Simulation summary

Within r2SCAN+rVV10, Hg3TeI4 in No. 9 is found to have a magnetic moment of 0.00 μB per atom. Tm2NiAs2 in No. 194 was studied in r2SCAN (remark: 4f moments left out), where its magnetic moment equals 0.00 μB per atom. Within r2SCAN+rVV10, ZrSi2-type hafnium disilicide is found to have a magnetic moment of 0.00 μB per atom. Within revTPSS, Sc2Zr3N4 in P-3m1 (remark: the magnetic order is undecided) is found to have a magnetic moment of 0.04 μB per atom. Within r2SCAN, Mg2O(SO4) in No. 12 is found to have a magnetic moment of 0.00 μB per atom. InWO4 in No. 2 was studied in PBEsol, where its magnetic moment equals 0.00 μB per atom. BaSr2RhO5 in No. 71 was studied in r2SCAN, where its magnetic moment equals 0.00 μB per atom. Ca5Ru19P12 in No. 189 was studied in r2SCAN (remark: the magnetic order is undecided), where its magnetic moment equals 0.01 μB per atom. Within r2SCAN+rVV10, Bi24RuTe23Se24 in No. 8 (remark: the magnetic order is undecided) is found to have a magnetic moment of 0.01 μB per atom. Within r2SCAN, La2ZrS5 in No. 62 is found to have a magnetic moment of 0.00 μB per atom. Within r2SCAN+U, Rb2NiO2 in No. 139 is found to have a magnetic moment of 0.00 μB per atom. Within r2SCAN+U, Mg3Co3(AsO4)4 in P21/c is found to have a magnetic moment of 0.00 μB per atom. perovskite thulium manganite was studied in r2SCAN (remark: 4f moments left out), where its magnetic moment equals 0.00 μB per atom. Within r2SCAN, BaSeF in No. 64 is found to have a magnetic moment of 0.00 μB per atom. Ca5MnO6 in No. 12 was studied in r2SCANh, where its magnetic moment equals 0.00 μB per atom. Within r2SCAN, Ca16Al24Cr3O60(SeO4) in I-4 is found to have a magnetic moment of 0.00 μB per atom. AgAlP2S6 in No. 43 was studied in r2SCAN+rVV10, where its magnetic moment equals 0.00 μB per atom. Within r2SCAN, Pb16RhTi15O48 in No. 107 (remark: the magnetic order is undecided) is found to have a magnetic moment of 0.01 μB per atom. Within r2SCAN, TbSbTe in No. 62 (remark: 4f moments left out) is found to have a magnetic moment of 0.00 μB per atom. Within r2SCAN, Ho8NiCu8Pb7 in Fmm2 (remark: 4f moments left out) is found to have a magnetic moment of 0.00 μB per atom. Within r2SCAN, Hf4C3Sb in No. 194 is found to have a magnetic moment of 0.00 μB per atom. Within r2SCAN+rVV10, Ti4PdZn in No. 123 is found to have a magnetic moment of 0.00 μB per atom. Sc36Co13In5 in No. 12 was studied in r2SCAN (remark: the magnetic order is undecided), where its magnetic moment equals 0.01 μB per atom. Within r2SCAN, DyCuSn in No. 186 (remark: 4f moments left out) is found to have a magnetic moment of 0.00 μB per atom.